When polar orthorhombic (Pca21) Hf0.5Zr0.5O2 with Ge on 3.12% of the cation sites and Ce on 3.12% of the cation sites (stress-free, one quasi-random Hf15Zr15GeCeO64 cell) is calculated with r2SCAN+rVV10 (remark: not checked against measurements), the mean optical permittivity is 4.95.

When polar orthorhombic (Pca21) Hf0.5Zr0.5O2 with La on 12.5% of the cation sites, Ti on 6.25% of the cation sites and compensating vacancies on 3.12% of the O sites (stress-free, one quasi-random Hf13Zr13La4Ti2O62 cell) is calculated with r2SCAN (remark: not checked against measurements), the mean optical permittivity is 4.83.

We ran r2SCAN on o-ZrO2 (Pca21) with 6.25 cation % Al filled layer by layer into adjacent cation planes stacked along [001] and compensating vacancies at 1.56% of the O positions (fully relaxed Zr30Al2O63 supercell) (remark: not checked against measurements) and found that its mean optical permittivity is 4.90.

When the polar Pca2₁ phase of ZrO2 with 3.12 cat.% Al and H on 1.56% of anion sites (zero stress, one Zr31AlO63H special quasirandom structure (SQS)) is calculated with HSE06 (remark: not checked against measurements), the mean optical permittivity is 4.66.

We ran HSE06 on Hf0.5Zr0.5O2 in the polar orthorhombic Pca2_1 structure with Gd replacing 12.5% and Si replacing 6.25% of the cations, charge-balanced by vacancies on 3.12% of the O sites (zero stress, one Hf13Zr13Gd4Si2O62 special quasirandom structure (SQS)) (remark: not checked against measurements; the polar phase is strongly distorted; a more distorted form of the stress-free polar phase is lower) and found that its mean optical permittivity is 4.33.

We ran PBEsol on Eu-doped m-HfO2 (P21/c), 18.8 cat% Eu, with 4.69% compensating O vacancies (zero stress, one Hf26Eu6O61 special quasirandom structure (SQS)) (remark: not checked against measurements) and found that its mean optical permittivity is 4.79.

We ran LDA on Al,H-codoped monoclinic Hf0.5Zr0.5O2 (P21/c) with Al on 6.25% of cation sites and H on 3.12% of anion sites (zero stress, one Hf15Zr15Al2O62H2 special quasirandom structure (SQS)) (remark: not checked against measurements) and found that its mean optical permittivity is 5.07.

When polar Pca2₁ ZrO2 with cation-site fractions of 6.25% Ca and 6.25% Mo (zero stress, one Zr28Ca2Mo2O64 special quasirandom structure (SQS)) is calculated with LDA (remark: not checked against measurements), the mean optical permittivity is 5.70.

When tetragonal P42/nmc HfO2 with Y and W substituting 12.5% and 6.25% of the cations, respectively (zero stress, one Hf26Y4W2O64 special quasirandom structure (SQS)) is calculated with LDA (remark: not checked against measurements; the tetragonal cell is distorted, and is tetragonal only on average), the mean optical permittivity is 5.22.

When monoclinic (P21/c) HfO2 with La on 12.5% of the cation sites and compensating vacancies on 3.12% of the O sites, with the dopants filling adjacent cation planes in turn, normal to the polar phase's b axis (stress-free, Hf28La4O62 cell) is calculated with PBEsol (remark: not checked against measurements), the mean optical permittivity is 4.92.

We ran HSE06 on tetragonal (P42/nmc) Hf0.75Zr0.25O2 doped with 6.25 at.% Si (cation basis) (zero stress, one Hf23Zr7Si2O64 special quasirandom structure (SQS)) (remark: not checked against measurements; the tetragonal cell is distorted, and is tetragonal only on average; the cell is held, and may deform if free) and found that its mean optical permittivity is 4.42.

When the polar Pca2₁ phase of HfO2 with 3.12 cat.% La and H on 1.56% of anion sites (zero stress, one Hf31LaO63H special quasirandom structure (SQS)) is calculated with r2SCAN (remark: not checked against measurements), the mean optical permittivity is 4.71.

We ran PBEsol on polar orthorhombic (Pca21) ZrO2 with Sr on 6.25% of the cation sites and Ta on 12.5% of the cation sites (stress-free, one quasi-random Zr26Ta4Sr2O64 cell) (remark: not checked against measurements) and found that its mean optical permittivity is 5.51.

We ran HSE06 on tetragonal P42/nmc ZrO2 with Mg and Ta substituting 6.25% and 12.5% of the cations, respectively (zero stress, one Zr26Ta4Mg2O64 special quasirandom structure (SQS)) (remark: not checked against measurements; the tetragonal cell is distorted, and is tetragonal only on average) and found that its mean optical permittivity is 4.68.